Simulation summary

Formula; Symmetry; Case; Theory; Result; experimental value
Ti2As; Pnma, orthorhombic; Sn on the As site, 1 out of 8; r2SCAN meta-GGA; mean density of states in a window of roughly ±0.4 eV centred on E_F 0.824 states/eV per atom; -
Hf2Ge; I4/mcm; -; r2SCAN meta-GGA; "lattice constant a 6.584 Å; cell length c 5.286 Å; ρ 12.45 g cm⁻³; mean NN distance 2.760 Å; minimum nearest-neighbour distance 2.643 Å"; a = 6.58, c = 5.37 Å (CuAl2 type)
ordered In0.75Al0.25N; Pc, monoclinic; C on the N site (site 4 of 4), 1 out of 16; r2SCAN meta-GGA; "total spin magnetic moment of the cell 1 μB; maximum local spin moment 0.404 μB"; -
TaIr; Pmma, orthorhombic; (100) surface, 20.6 Å thick film; r2SCAN meta-GGA; electron work function 4.40 eV; -
Ca3AuIn3Si2; P-62m, hexagonal; -; r2SCAN meta-GGA; "ρ 5.732 g cm⁻³; mean NN distance 2.886 Å; lattice constant a 7.315 Å; cell length c 4.488 Å; average distance from Si to its 9 nearest neighbors 3.020 Å"; -
LaNiO6I; P312; (11-20) surface, 7.8 Å film; SOGGA; ionisation energy 5.33 eV; -
Pt6Ni5Al; C2/m, monoclinic; Ir on the Pt site (next to 1 Al, 7 Ni and 4 Pt), 16.7% Ir substitution; PBEsol+SOC; "mean density of states in a window of roughly ±0.4 eV centred on E_F 1.413 states/eV per atom; total spin magnetic moment of the cell 2.029 μB; maximum local spin moment 0.401 μB; magnitude of the largest atomic orbital magnetic moment 0.037 μB"; -
Cr3Co; Pm-3n, cubic; -; SevenNet-0 (machine-learned potential); mean atomic volume 11.4 Å³ per atom; -
Na2CrF4; P2_1/c, monoclinic; (010) surface, 14.0 Å thick film; HSE06 hybrid DFT; "mean NN distance 2.055 Å; film thickness measured between the outermost atomic centers 12.97 Å; minimum nearest-neighbour distance 1.973 Å"; -
Pd2Cu9Au3; I4/mmm, tetragonal; -; SevenNet-l3i5 (machine-learned potential); mean atomic volume 15.0 Å³ per atom; -
CrMoRu6Al4; Amm2, orthorhombic; -; r2SCAN meta-GGA; formation energy from the elements -0.56 eV atom⁻¹; -
SnTiNb2S8; C2; sheet, 1 layer; r2SCAN+D3(BJ); "vertical height h between the lowest and highest atoms 2.901 Å; lattice constant a 6.096 Å; unit-cell parameter b 7.129 Å"; -